Calculated properties

Ga₃Al₂N₄P [R3m]; TPSS (remark: doubtful: it includes the strain energy of another functional's geometry); formation energy: -0.67 eV per atom
CaHfO₃ [C2/m]; r²SCAN; density: 6.305 g/cm³; mean distance to the nearest neighbour: 2.057 Å; lattice constant a: 11.72 Å; lattice constant b: 3.724 Å; lattice constant c: 6.479 Å; β of the conventional cell: 96.70 °